Compound; Symmetry; Functional; Bulk elastic modulus [GPa]
Cd2CoV; P4/mmm, tetragonal; MACE-MPA-0 (machine-learned potential); 107